Within transition-state theory on rev-vdW-DF2//r2SCAN+rVV10, the reaction Cl* + H* → HCl(g) (recombinative desorption) at the two atoms of one dimer (Si-Cl and Si-H) on otherwise H-covered Si(001)-2×1 under −1.5% in-plane strain (2.29 nm² cell) (remark: r2SCAN+rVV10 missed its lab check on barriers; the products lie above the transition state; the saddle may be that of another motion) is found to have a decadic logarithm of the kinetic constant for passing over the barrier, k in s⁻¹, at 400 °C of -4.4, a decadic logarithm of the kinetic constant for passing over the barrier, k in s⁻¹, at 600 °C of 0.0, a decadic logarithm of the kinetic constant for passing over the barrier, k in s⁻¹, at 800 °C of 2.8 and a decadic logarithm of the kinetic constant for passing over the barrier, k in s⁻¹, at 1000 °C of 4.7.
Within transition-state theory on HSE06-D3(BJ)//r2SCAN+rVV10, the reaction H* + H* → H2(g) (recombinative desorption) at the two atoms of the upper terrace's last dimer (Ge-H and Ge-H) on stepped Si(001)-2x1:H surface, SB steps, rebonded edge structure (4.73 nm² cell) (remark: r2SCAN+rVV10 missed its lab check on barriers) is found to have a decadic logarithm of the kinetic constant for passing over the barrier, k in s⁻¹, at 400 °C of -1.5, a decadic logarithm of the kinetic constant for passing over the barrier, k in s⁻¹, at 600 °C of 2.0, a decadic logarithm of the kinetic constant for passing over the barrier, k in s⁻¹, at 800 °C of 4.2 and a decadic logarithm of the kinetic constant for passing over the barrier, k in s⁻¹, at 1000 °C of 5.8.
Within transition-state theory on ωB97M-V//r2SCAN+rVV10, the reaction O-Sn(NMe2)3* + OH → O-Sn(NMe2)2(NMeCH2)* + H2O (hydrogen abstraction by a radical; following O-H* + Sn(NMe2)4 → O-Sn(NMe2)3* + HNMe2; the grafted Sn is bonded to one O of the surface) on α-cristobalite SiO2(101) with 4.9 single silanols per nm² (1.63 nm² cell) (remark: not checked against measurements; depends on whether the radical takes a hydrogen bond; the products lie above the transition state; the surface has already gained unpaired spins) is found to have a log10(k/s⁻¹) from the adsorbed state at 100 °C of 3.0, a log10(k/s⁻¹) from the adsorbed state at 200 °C of 4.9, a log10(k/s⁻¹) from the adsorbed state at 300 °C of 6.2 and a log10(k/s⁻¹) from the adsorbed state at 400 °C of 7.1.